First-principles data

MgSSeSn (space group P-4m2, No. 115)
functional: DFT-r2SCAN
ΔHf: -0.78 eV per atom

CdTe3Zn2 (space group C2221, No. 20)
functional: DFT-r2SCAN
ΔHf: -0.56 eV per atom

PbSeSn4Te4 (space group I4mm, No. 107)
functional: PET-OMat-S (machine-learned potential)
ΔHf: -0.33 eV per atom

Bi2OSe2 (space group Cmc21, No. 36)
functional: DFT (LDA)
ΔHf: -0.73 eV per atom